DFT results

Crystal; System; Method; Remark; Energy relative to AbBcBbA BcCaCcB stacking [meV per unit cell]; van der Waals gap (distance between facing atomic planes) [Å]
parallel bilayer of WSi2N4 on MoSi2N4 midway between AbBcBbA BcCaCcB and AbBcBbA CaAbAaC stacking; stacking written from the bottom layer up, anion sites capitalized, lattice mismatch fully accommodated by strain; optB86b-vdW; "not checked against measurements; sensitive to the choice of valence shells"; 11.67; 3.070